Within r2SCAN+rVV10, Tl<sub>2</sub>CdO<sub>2</sub>Cl<sub>4</sub> (C2/m) is found to have an E<sub>exf</sub> per unit area of 13.2 meV/Å². Within PBEsol, Si: the Si(001) surface with 1 C, 3 O and 2 H added, structure fa807c is found to have a net change in energy since the start of -0.29 eV. Within r²SCAN, CaLa<sub>3</sub>H<sub>11</sub> (R3m) is found to have a ρ<sub>calc</sub> of 4.39 g/cm^3, a decomposition energy ΔE<sub>d</sub> (compound minus competing phases) of 6 meV/atom and a cohesive energy per atom of 3.32 eV/atom. LaGeCl (R-3m) was studied in r2SCAN+rVV10, where its E<sub>exf</sub> per unit area equals 15.6 meV/Å².